Computed values

When triclinic K₃Fe₂S₄ (No. 2) is calculated with DFT (r2SCAN), the total magnetic moment per atom is 0.0 μB/atom. When rhombohedral YNi₁₂B₆ (No. 166) is calculated with DFT (PBE), the total magnetic moment per atom is 0.0 μB/atom.